| compound | space group | functional | calculated electronic band gap [eV] |
|---|---|---|---|
| ScTiAl4 | F-43m | LDA | 0.00 |
| Mg2Hg3S5 | R-3m | r2SCAN | 0.00 |